Calculations on a surface In atom (bonded to 5 O, and to O of the adsorbate; 1.0 Å below the adsorbate-free surface's top heavy atom; one of 3 alike) beside reacted H2O2 (split into HO2 (on In) and H (on O)) on clean In₂O₃(111) (bixbyite, space group Ia-3) (coverage 0.56 × 10¹⁴ cm⁻²) with HSE06 ΔSCF on r2SCAN+rVV10 geometries (remark: other products may be lower) yield an EB(In 3d5/2) − EB(substrate In 3d5/2) of 0.24 eV.